Simulation summary

Crystal & System & Theory & Remark & Mean energy of reaction for building up this coverage from zero [eV] \\
\hline
HBr-dosed m-ZrO$_2$($\bar{1}$11), initially clean, at an uptake of 3.0 HBr nm⁻² & reaction HBr(g) → HBr(surface, split or whole), 1.33 nm² cell & RPA@PBEsol//r²SCAN+rVV10 & not checked against measurements; a rebuilt layer, which a real surface needn't reach & -1.84 \\